r2SCAN run on tetragonal Cu2Hf in No. 139, no spin finished: calculated density = 11.40 g/cm³, atomization energy per atom = 4.84 eV/atom, electronic DOS g(EF) = 0.468 per eV per atom
r2SCAN run on cubic Co3Ge in No. 225 finished: bulk modulus K = 199 GPa
r2SCAN run on Sr2Cu3Co2N3 in Pc finished: calculated density = 6.10 g/cm³, energy relative to competing phases = 62 meV atom⁻¹, atomization energy per atom = 4.22 eV/atom, electronic DOS g(EF) = 0.16 per eV per atom
r2SCAN+rVV10 run on orthorhombic WAsO4 in No. 25 finished: maximum atomic magnetic moment μ_max = 0.05 μ_B, μ0M = 0.04 T, modulus of the electron spin polarization P(EF) = 28 %